{"compound": "Rb2P2MnS6", "space_group": "P21/c", "system": "(010) surface, 6.1 Å film", "method": "LDA", "largest spin moment on one atom [μB]": 4.675}